First-principles data

| crystal | symmetry | functional | result |
|---|---|---|---|
| K3Ta2AsSe11 | Cc | r2SCAN+rVV10 | nearest neighbours (Se–Se) 2.35 Å; nearest neighbours (Ta–Se) 2.35 Å; nearest neighbours (As–Se) 2.39 Å; nearest neighbours (K–Se) 3.26 Å |
| C8H16CdCl4N6 | P-1 | r2SCAN+rVV10 | hole mass (at 2° from [01−1]) 7.9 m_e |